| Compound | Case | Theory | Remark | Result |
|---|---|---|---|---|
| HfO2/SiO2 on Si(001) | O atom (bonded to 1 Si at 1.72 Å and 2 Hf at 2.03 to 2.17 Å; 1.9 Å from the defect's centre; 0.3 Å into the amorphous SiO2 from the SiO2/HfO2 interface nearest the channel's upper face) at an O vacancy (charge +2; 0.5 Å into the amorphous SiO2 from the SiO2/HfO2 interface nearest the channel's upper face) in a stack | r²SCAN ΔSCF on HSE06 geometries | atoms' shifts narrowly missed their lab check; one small model of the interface; includes a wider rearrangement of the stack; the defect has rebonded away from its first site; without the defect, a final state kept from drawing electrons into an empty level; a final state kept from drawing electrons into an empty level | core-level O 1s binding-energy shift (relative to the same atom without the defect) 1.20 eV |
| amorphous Ga-Zn oxide (Ga:Zn = 5:1) | O atom (of a hydroxyl; neighbours Ga at 2.01 Å (which has 5 O), Ga at 2.11 Å (5 O), Zn at 2.19 Å (4 O); H at 0.967 Å; 0.97 Å from the defect) at interstitial H (charge -1; as a hydroxyl; nearest metals Ga at 2.5 Å, Zn at 2.6 Å, Ga at 2.7 Å, Zn at 2.8 Å and Ga at 3.0 Å) | HSE06 ΔSCF on r²SCAN geometries | a learned potential made the glass; metals trap two of the electrons; without the cell's charged background, about 0.2 eV higher per unit of positive charge | core-level O 1s binding-energy shift (relative to its element's mean in the defect-free film) 0.74 eV |
| O-enriched TiN(001)/monoclinic HfO$_{2}$(010)/TiN(001) heterostructure (O excess of 7.5 nm⁻²) | O atom (bonded to 1 Al at 1.83 Å and 2 Hf at 2.02 to 2.19 Å; bonded to the added Al; 1.9 Å into the monoclinic HfO2(010) from the electrode's outer plane) at Al on Ti's site (in the electrode's outer plane) in a stack | r²SCAN ΔSCF | atoms' shifts narrowly missed their lab check; one small model of the interface; the shift's zero is unsure by a few tenths of an eV | core-level O 1s binding-energy shift (relative to the mean line 3 to 5.5 Å from the metal in the monoclinic HfO2(010) without the defect) -0.49 eV |
| bare hexagonal La2O3(0001) | surface O atom (bonded to 3 La, and to C of the adsorbate; 0.4 Å above the adsorbate-free surface's top heavy atom) beside intact adsorbed acetylacetone (enol), coverage 0.83 per nm² | r²SCAN ΔSCF on r²SCAN+rVV10 geometries | its lab check passed, but had no case like this; the substrate's O line converged slowly; at best metastable, as a reacted form is lower; a little less sure, as it converged slowly | core-level O 1s binding-energy shift (relative to the substrate's own line) 2.03 eV; final-state (screening) part of the O 1s shift (relative to the substrate's own line) 0.76 eV |